According to r2SCAN meta-GGA, a V_O–2H complex near the o-Hf0.5Zr0.5O2(100)/a-Al2O3 interface (0.7 Å into the amorphous Al2O3 from interface 1) (remark: one site in one model; a lower structure may be missing; not checked against measurements) has a passivation reaction energy (negative if exothermic) exchanging atoms with H2 molecules, Fermi level at mid-gap of orthorhombic Hf0.5Zr0.5O2 of -0.03 eV.
At the HISS level, a Si vacancy with added 4 H near the interface of HfO2/SiO2 on Si(001) (3.0 Å into the Si from interface 1, the upper (001) face of Si against SiO2) (remark: one site in one model; a nearby site is lower; a lower state of another sort isn't counted; not checked against measurements) shows a reaction energy ΔE for passivation with a reservoir of H2 molecules (Fermi level in the middle of the silicon band gap, negative when exothermic) of -4.05 eV.
According to HSE06 hybrid DFT, a carbon dangling bond (three silicon neighbors) with added hydrogen near the interface between SiO2 and the polar faces of 4H-SiC (model 4) (0.9 Å into the 4H-SiC from interface 2, the C face, (000-1), of 4H-SiC against SiO2) (remark: one site in one model; a lower structure may be missing; this method missed its lab check) has an energy of the passivation reaction with atoms taken from or returned to H2 molecules, for a Fermi level in the middle of the 4H-SiC band gap (negative when exothermic) of -2.11 eV.
According to r2SCAN meta-GGA, an N dangling bond back-bonded to two Si with H added, near the interface of Si3N4 with the polar faces of Al0.25Ga0.75N (3.3 Å into the amorphous Si3N4 from interface 1, the metal face, (0001), of Al0.25Ga0.75N against Si3N4) (remark: one site in one model; the defect moves or rebonds away from this site; a lower structure may be missing; not checked against measurements) has a reaction energy ΔE of passivation by atom exchange with H2 molecules, for a Fermi level in the middle of the Al0.25Ga0.75N band gap (ΔE < 0 if exothermic) of -1.37 eV.
According to HSE06 hybrid DFT, In on Si's site with added H near the SiO2/Si(001) interface, model 3 (3.4 Å into the Si from interface 1) (remark: one site in one model; not checked against measurements) has a reaction energy ΔE for passivation with a reservoir of H2 molecules (Fermi level in the middle of the silicon band gap, negative when exothermic) of 0.21 eV.
At the HSE06 hybrid DFT level, O vacancy with added H near the amorphous HfO2/amorphous In2O3 interface (0.0 Å into the amorphous HfO2 from interface 1) (remark: one site in one model; the defect moves or rebonds away from this site; a lower structure may be missing; the passivant doesn't stay bonded at the defect; its depth differs with its charge; not checked against measurements) shows a passivation reaction energy referenced to H2 molecules, with the Fermi level at mid-gap of amorphous In2O3 (negative = exothermic) of -1.94 eV.
According to HISS, C on Ga's site with added H near the interface of SiO2 on the polar faces of GaN (3.7 Å into the GaN from interface 1, the Ga face, (0001), of GaN against SiO2) (remark: one site in one model; the passivant doesn't stay bonded at the defect; not checked against measurements) has a reaction energy ΔE of passivation by atom exchange with H2 molecules, for a Fermi level in the middle of the GaN band gap (ΔE < 0 if exothermic) of -0.91 eV.
According to r2SCAN meta-GGA, C on O's site with added H near the interface of amorphous SiO2 on amorphous InGaZnO4 (model 2) (6.6 Å into the amorphous InGaZnO4 from interface 1) (remark: one site in one model; includes a wider rearrangement of the stack; an unsure charge correction; the passivant doesn't stay bonded at the defect; its depth differs with its charge; not checked against measurements) has a passivation reaction energy referenced to H2 molecules, with the Fermi level at mid-gap of amorphous InGaZnO4 (negative = exothermic) of -1.72 eV.
At the r2SCAN meta-GGA level, an O vacancy with added H near the interface of SiO2 on Si0.75Ge0.25(110) strained to Si (0.3 Å into the amorphous SiO2 from interface 1) (remark: one site in one model; not checked against measurements) shows a reaction energy ΔE of passivation by atom exchange with H2 molecules, for a Fermi level in the middle of the Si0.75Ge0.25 band gap (ΔE < 0 if exothermic) of 0.72 eV.
According to HISS, Pt occupying a lattice site of Si with additional H near the interface between a film of Si3N4 and its Si(001) substrate (3.9 Å into the Si from interface 1) (remark: one site in one model; not checked against measurements) has a reaction energy ΔE for passivation with a reservoir of H2 molecules (Fermi level in the middle of the silicon band gap, negative when exothermic) of 0.17 eV.
According to r2SCAN meta-GGA, an N dangling bond back-bonded to two Si with H added, near the interface of Si3N4 with the polar faces of GaN (3.3 Å into the amorphous Si3N4 from interface 1, the Ga face, (0001), of GaN against Si3N4) (remark: one site in one model; the defect moves or rebonds away from this site; a lower structure may be missing; not checked against measurements) has a reaction energy ΔE of passivation by atom exchange with H2 molecules, for a Fermi level in the middle of the GaN band gap (ΔE < 0 if exothermic) of -2.26 eV.
At the HISS level, Mg on Ga's site with added H near the interface of Al2O3 on GaN(0001) (0.6 Å into the GaN from interface 1, the Ga face, (0001), of GaN against Al2O3) (remark: one site in one model; not checked against measurements) shows a reaction energy ΔE of passivation by atom exchange with H2 molecules, for a Fermi level in the middle of the GaN band gap (ΔE < 0 if exothermic) of -0.66 eV.
At the HSE06 hybrid DFT level, a Si vacancy with added 3 H near the interface of Si4O5N2 on Si(001) (3.4 Å into the Si from interface 1) (remark: one site in one model; a nearby site is lower; a lower state of another sort isn't counted; a broken-symmetry spin state; not checked against measurements) shows a reaction energy ΔE for passivation with a reservoir of H2 molecules (Fermi level in the middle of the silicon band gap, negative when exothermic) of -2.69 eV.
At the HSE06+D3(BJ) level, an O vacancy with added 2 H near the interface of amorphous Al2O3 on SnO(001) (2.7 Å into the SnO from interface 1) (remark: one site in one model; includes a wider rearrangement of the stack; a lower state of another sort isn't counted; the passivant doesn't stay bonded at the defect; not checked against measurements) shows a reaction energy ΔE of passivation by atom exchange with H2 molecules, for a Fermi level in the middle of the SnO band gap (ΔE < 0 if exothermic) of 0.09 eV.
According to HSE06+D3(BJ), the oxygen-vacancy–hydrogen complex near the interface of amorphous-HfO2-capped monolayer WS2 (1.1 Å into the amorphous HfO2 from interface 1) (remark: one site in one model; the defect moves or rebonds away from this site; a lower structure may be missing; the passivant doesn't stay bonded at the defect; includes a wider rearrangement of the stack; not checked against measurements) has a passivation energy with atoms taken from or released to H2 molecules, EF at mid-gap of 1L WS2 (negative exothermic) of -0.92 eV.
At the HISS level, an O dangling bond (backed by one Al and one H) with added H near the interface of amorphous Al2O3 on monolayer WSe2 (0.8 Å into the amorphous Al2O3 from interface 2) (remark: one site in one model; a lower structure may be missing; not checked against measurements) shows a passivation energy with atoms taken from or released to H2 molecules, EF at mid-gap of 1L WSe2 (negative exothermic) of -1.02 eV.